First-principles data

Q: What does PET-OMat-S (machine-learned potential) give for the titanium iridium nickel silicide Ti<sub>2</sub>IrNiSi<sub>2</sub> (P2<sub>1</sub>/m)?
A: The cell volume per atom is 14 A^3/atom.

Task: estimate the PET-OMat-S (machine-learned potential) result for PbZrO<sub>2</sub>Se (P4/mmm) (at p = 2.5 GPa).
Answer: cell volume per atom 19 A^3/atom